Computed values

HMDS on bare Cu(100), coverage 0.99 per nm², intact; rev-vdW-DF2 (remark: the same calculation in r2SCAN+rVV10 missed its lab check); adsorption energy (negative if bound): -0.67 eV
CH3OH adsorbed on Ru(0001) precovered with 5.9 CO per nm², 1.02 nm² cell; optB88-vdW//rev-vdW-DF2 (remark: the same calculation in rev-vdW-DF2 missed its lab check on clean surfaces); adsorption energy E_ads (negative = bound): -1.07 eV; change in adsorbate binding energy from the clean surface (positive = weakened, negative = strengthened): -0.28 eV